Calculated properties

| formula | symmetry | system | method | E(ε) − E(0) [meV/atom] | mean in-plane stress σ_∥ (positive = tensile) [GPa] |
|---|---|---|---|---|---|
| laitakarite (Bi4Se3) | No. 166 | -1% biaxial strain parallel to (10-10) | rVV10 | 1.005 | -0.572 |
| monoclinic GaIn3S4 | No. 8 | +1% biaxial strain parallel to (100) | PET-OMat-S+D3(BJ) (machine-learned potential) | 1.504 | 0.956 |